First-principles data

Q: What does rev-vdW-DF2 give for the CH3NHCH2 adsorbate on Co(0001)?
A: The d_min(C–Co), adsorbate C to surface Co is 2.12 Å, the d_min(N–Co), adsorbate N to surface Co is 2.00 Å, the longest intra-adsorbate C-H bond length is 1.12 Å, the r(C–N) within the adsorbate is 1.47 Å and the r(N–H) within the adsorbate is 1.02 Å.

Task: estimate the HSE06 on r2SCAN+rVV10 geometries result for an unsupported 6-cation-layer (001) slab cleaved from ferroelectric o-HfO2 (Pca21) (polar axis along c, F⁻ added to the positive face and F substituted for O on the negative face, 2 of each per 26 Å² cell, face polarity as cut) (remark: not checked against measurements; the film left that phase as it relaxed, and what it became depends on the search; rough, as the bare film leaves this phase).
Answer: reaction energy per pair of surface charges added to the bare film, consuming HF and releasing H2O (negative = favorable) -2.677 eV

Q: What does r2SCAN+rVV10 give for titanium-doped ZrO2 in the polar Pca2_1 phase, Ti on 6.25% of cation sites (Zr30Ti2O64 SQS supercell, one configuration, matched to the polar phase's (111) plane at 0% biaxial strain, own lowest-energy orientation) (remark: not checked against measurements)?
A: The relative energy with respect to the ferroelectric Pca2_1 film is 0.0 meV per formula unit.

Q: What does PBEsol give for monoclinic (P21/c) Hf0.5Zr0.5O2 with Ga on 12.5% of the cation sites and compensating vacancies on 3.12% of the O sites (stress-free, one quasi-random Hf14Zr14Ga4O62 cell) (remark: not checked against measurements)?
A: The total energy difference with respect to the polar Pca2_1 polymorph is -50.5 meV per formula unit.

Task: estimate the r2SCAN+rVV10 result for the removal of one surface atom as SiI(g) on silicon (111), monolayer hydrogen-terminated (one H per top Si atom), after 0.9 H per nm² are replaced by iodine (surface unit cell of 1.15 nm²) (remark: not checked against measurements; an upper bound).
Answer: energy of removal at the most favourable site found, using surface ligands where any are needed 6.47 eV

Task: estimate the HSE06-D3//r2SCAN+rVV10 result for atomic Cl adsorbed on α-quartz SiO2(0001) with 9.7 geminal silanols per nm² (coverage 0.70 per nm²) (remark: the same calculation in r2SCAN+rVV10 missed its lab check).
Answer: binding energy to the surface (negative if bound) -0.32 eV and adsorption energy with respect to 1/2 Cl2(g) 1.00 eV

Task: estimate the ωB97M-V without VV10//ωB97X-D3(BJ) result for gaseous RhOCl (name: chlorooxorhodium) (remark: not checked against measurements).
Answer: average static electronic dipole polarizability 7.87 Å^3

Q: What does r2SCAN+rVV10 give for the etch step HF(g) → F (on 1 W) + H (on 1 O) (HF splitting its H-F bond, starting over W and O) on W(110), with half a layer of O in threefold hollows (2×1) (surface unit cell of 1.13 nm²)?
A: The r(F-H) at the TS, bond broken is 1.11 Å and the ω_imag at the TS, lower bound on its absolute value is 410 cm⁻¹.

Task: estimate the r2SCAN-D4//ωB97X-D3(BJ) result for the gas-phase ion-pair formation e⁻ + TaCl4(OtBu) → TaCl3(OtBu)⁺ + Cl⁻ + e⁻ (remark: not checked against measurements).
Answer: reaction threshold energy from thermochemistry at 0 K 6.51 eV

Task: estimate the PBE0-D3(BJ)//ωB97X-D3(BJ) result for dissociative electron attachment to gas-phase TiOBr2 yielding TiBr2⁻ + O (remark: not checked against measurements; a ground state's spin is unsure).
Answer: reaction threshold energy from thermochemistry at 0 K 4.78 eV

Task: estimate the PBE0-D3(BJ)//ωB97X-D3(BJ) result for the gas-phase dissociative electron attachment e⁻ + SnH2(NMe2)2 → SnH(NMe2)2 + H⁻ (remark: not checked against measurements).
Answer: reaction threshold energy from thermochemistry at 0 K 2.21 eV

Q: What does harmonic transition-state theory on RPBE//rev-vdW-DF2 give for the reaction SiHI3* → SiI3* + H* on Cu(111) (remark: it probably has a faster way to split; no saddle was found on the path; further bonds break past the saddle; the reactant is unbound in this method, so this means little)?
A: The log10 of the rate constant of the forward reaction in s⁻¹ at 200 °C is 13.0, the log10 of the rate constant of the forward reaction in s⁻¹ at 300 °C is 13.1 and the log10 of the rate constant of the forward reaction in s⁻¹ at 400 °C is 13.1.

Q: What does r2SCAN with HSE06 band edges give for an Ag_In center in ordered In0.125Al0.875N (space group Cm, no. 8) (ordered alloy)?
A: The most positive thermodynamically stable charge state is 1 e and the lowest stable charge state is -2 e.

Q: What does ωB97M-V//ωB97X-D3(BJ) give for gaseous SnH2(AsH3) (name: (arsine)dihydridotin)?
A: The Sn 5p component of the MO emptied upon vertical ionization is 54 %, the Sn 5s component of the MO emptied upon vertical ionization is 24 %, the H 1s component of the MO emptied upon vertical ionization is 19 % and the RMS radius of the orbital vacated by vertical ionization is 1.9 Å.

Task: estimate the r2SCAN+rVV10//rev-vdW-DF2 result for solid Nb(NMe2)4Cl (molecular solid in P21/c, primitive cell of 4 formula units, assumed to pack like the corresponding tantalum compound) (remark: the same calculation in rev-vdW-DF2 missed its lab check on differences between like compounds).
Answer: static sublimation energy without vibrational contributions 108.4 kJ mol⁻¹ and approximate solid-to-gas enthalpy change at 298 K (static energy change − 2RT) 103.4 kJ mol⁻¹

Task: estimate the ωB97M-V//ωB97X-D3(BJ) result for the gas-phase fragmentation of precursor ion [GaH3(AsH3)]⁻ (a loose complex) to product ion [GaH3]⁻ by neutral loss of AsH3 (remark: not checked against measurements).
Answer: 0 K dissociation energy 0.59 eV

Q: What does BEEF-vdW on rescaled rev-vdW-DF2 geometries give for W substituting for one Si atom at a depth of 4.2 Å in Si-terminated RhSi(011) (MnP structure) (b < a < c setting) (remark: the same calculation in rev-vdW-DF2 missed its lab check on pure metals; a whole plane shifted sideways, so it may depend on the slab's size)?
A: The W_Si defect formation energy with chemical potentials from solid W and solid Si is 3.48 eV.

Q: What does ωB97X-D3(BJ) give for gaseous CaMe2 (name: dimethylcalcium)?
A: The distance from central Ca to ligand C is 2.406 Å and the C–Ca–C valence angle is 140 °.

Task: estimate the optB88-vdW//rev-vdW-DF2 result for the reaction Pt(CH3C(O)CHC(CH2)O)(acac)* → Pt(acac)* + CH3C(O)CHC(CH2)O* on Si-terminated PtSi(011) (axes b < a < c) (acac: acetylacetonate) (remark: this method puts whole depositions too far uphill).
Answer: reaction energy with each species adsorbed separately -1.12 eV

Task: estimate the B2GP-PLYP-D3(BJ)//ωB97X-D3(BJ) result for the electron-induced dipolar dissociation of gaseous In(CF3)3 into In(CF3)2⁺ and CF3⁻ (remark: not checked against measurements).
Answer: reaction threshold energy from thermochemistry at 0 K 8.34 eV

Task: estimate the scalar-relativistic PBE0 result for the Mn–Kr pair (neutral atoms, isolated) (lowest electronic state found, head-on collision, vs. center-of-mass energy) (remark: not checked against measurements).
Answer: r_min at 1000 eV 0.569 Å and r_min at 3000 eV 0.3931 Å

Task: estimate the binary-encounter-Bethe (BEB) theory on Hartree-Fock orbitals with an ωB97M-V threshold result for gaseous TaOBr2 (name: dibromooxotantalum) (remark: not checked against measurements; Hartree-Fock's electronic state may differ from DFT's).
Answer: electron-impact TICS at 10 eV 0.0865 Å², electron-impact TICS at 12 eV 0.262 Å², electron-impact TICS at 15 eV 1.84 Å², electron-impact TICS at 20 eV 5.13 Å², electron-impact TICS at 30 eV 9.07 Å² and electron-impact TICS at 50 eV 12.0 Å²

Task: estimate the ωB97M-V//ωB97X-D3(BJ) result for gaseous InMe(OiPr)⁺ (cation of: isopropoxo(methyl)indium).
Answer: GS spin multiplicity 1

Task: estimate the rev-vdW-DF2 result for cyclo[C(CH2CH3)CH2CH2CH2CH] on Ni-terminated δ-Ni2Si(100) (axes b < a < c) (remark: this method missed its lab check on binding energies).
Answer: harmonic ΔG_ads at 200 °C, 10 Pa -0.25 eV, harmonic ΔG_ads at 300 °C, 10 Pa 0.04 eV and harmonic ΔG_ads at 400 °C, 10 Pa 0.32 eV

Q: What does PBEsol ΔSCF on r2SCAN geometries give for F on O's site next to N on O's site in wurtzite ZnO (space group P63mc) (charge 0, atom: Zn with 1 N at 1.88 Å, 2 O at 1.96 Å and 1 F at 2.32 Å, 1.9 Å from the defect) (remark: such values missed their lab check, which had only other elements)?
A: The Zn 2p binding energy shift with respect to the pristine bulk is 0.00 eV.

Task: estimate the PBE0-D3(BJ) on r2SCAN+rVV10 geometries result for the reaction Si-CH3 + HCl → Si-Cl + CH4 of one molecule with one Si-CH3 bond in non-crystalline SiCN hydrogenated to 39 at.% H (cell formula Si36N22C28H54) (at one 1.87 Å bond picked for a low transition state and for a low product, with the attacked Si bonded to 2 N and 2 C, and the leaving C to 3 H and 1 Si at angles of 110°, 111° and 113° to the bond) (remark: the glass is a bond-switching model).
Answer: theoretical E_LUMO − E_HOMO at Γ for the starting cell without the molecule 5.67 eV, theoretical Γ–Γ gap of the periodic cell at the reactant-complex geometry 5.69 eV and theoretical E_g (supercell, Γ, product state) 5.68 eV

Task: estimate the HSE06 on r2SCAN+rVV10 geometries result for wz-GaN with a cation-site La concentration of 8.33% (σ = 0, Ga44La4N48 SQS (one configuration), lowest path found for P reversal of 48 f.u., no constraint on the path) (remark: not checked against measurements).
Answer: transition-state energy for polarization switching, relative to the initial polar state 79.6 meV per formula unit

Q: What does ωB97X-D3(BJ) give for gaseous GeH3(NMe2)⁺ (doublet, cation of: (dimethylamino)germane)?
A: The zero-point energy E_ZP is 2.851 eV.

Q: What does r2SCAN give for an In atom (bonded to 6 O; 3.78 Å from the defect) at interstitial H (charge -1; as a hydroxyl; nearest metals Ga at 2.3 Å, In at 2.4 Å, Ga at 2.6 Å, Zn at 2.6 Å and In at 2.6 Å) in amorphous multicomponent oxide with In, Ga and Zn cations in a mole ratio of 1:2:1 (remark: such values missed their lab check, which had only other elements; a learned potential made the glass; metals trap two of the electrons, and in HSE06 such forms are almost never as stable as charge +1; includes a lasting rearrangement of the glass)?
A: The ¹¹⁵In C_Q is 252 MHz and the electric field gradient asymmetry parameter is 0.75.

Q: What does HSE06 (partly with r2SCAN force constants) + T-matrix and Boltzmann transport give for a Ca_C center in diamond (carbon) (1E20 defects/cc, defect charge -2, free-carrier scattering off) (remark: the same calculation in r2SCAN missed its lab check on dopants that give free carriers; from a small supercell, whose images affect the defect strongly)?
A: The average phonon-defect scattering rate at 4 THz due to force-constant changes only is 15 ns⁻¹, the average phonon-defect scattering rate at 6 THz due to force-constant changes only is 1200 ns⁻¹, the average phonon-defect scattering rate at 8 THz due to force-constant changes only is 72 ns⁻¹, the average phonon-defect scattering rate at 12 THz due to force-constant changes only is 68 ns⁻¹, the average phonon-defect scattering rate at 16 THz due to force-constant changes only is 150 ns⁻¹ and the average phonon-defect scattering rate at 24 THz due to force-constant changes only is 130 ns⁻¹.

Task: estimate the r2SCAN result for Be-doped monoclinic HfO2 (P21/c) with Be on 9.38% of cation sites and charge-compensating vacancies on 4.69% of O sites (relaxed lattice parameters and positions (zero stress), one Hf29Be3O61 SQS, no configurational averaging) (remark: not checked against measurements).
Answer: shortest edge length of the pseudo-cubic unit cell 5.119 Å, b_pc (a_pc ≤ b_pc ≤ c_pc) 5.149 Å and long-axis lattice parameter of the pseudocubic cell 5.300 Å

Task: estimate the HSE06 on r2SCAN+rVV10 geometries result for an unsupported 8-cation-layer (110) slab cleaved from ferroelectric o-Hf0.5Zr0.5O2 (Pca21) ([001] polar axis, layer-by-layer Hf/Zr ordering, biaxial strain ε = +3%, adsorbate-free) (remark: not checked against measurements; the k-mesh can miss a band edge).
Answer: average ionization potential of the two surfaces 6.79 eV, average electron affinity (EA) of the top and bottom surfaces 1.54 eV and theoretical bandgap energy (counting any surface states) 5.26 eV